* ScAl2B6 (space group P6/mmm, #191): optB88-vdW density of states within about 0.4 eV of the Fermi level 0.162 states/eV per atom
* Sr2Rh4ZnSn3 (space group P-4m2, #115): rev-vdW-DF2 density of states within about 0.4 eV of the Fermi level 0.508 states/eV per atom
* MgRhZn (space group Pm, #6): r2SCAN+SOC density of states within about 0.4 eV of the Fermi level 0.257 states/eV per atom
* Ca2Zn3 (space group Immm), Al substituting for Zn (site 1 of 2), 16.7% Al: LDA density of states within about 0.4 eV of the Fermi level 0.525 states/eV per atom